DFT results

Formula	System	Theory	Remark	Interlayer binding energy per unit area per interface [meV/Å^2]
6-layer AbACaCAbABcBCaCAbA WSe₂	sites lettered from the bottom, anions in capitals	rev-vdW-DF2	not checked against measurements; sensitive to the choice of valence shells	22.49